Computed values

α-iron by DFT (r2SCAN) => cell length a 2.864 Å; vs experiment: a = 2.866 Å (α)
MnS2O6F2 (P-3) by r²SCAN+D3(BJ) => cell length a 5.128 Å, unit-cell parameter c 6.686 Å, calculated density 2.760 g/cm3, mean nearest-neighbor separation 1.531 Å, mean layer spacing 6.686 Å; vs experiment: MnS2O6F2 (phase not stated): density 2.64 g/cm³ (powder, 296 K, displacement in CCl4)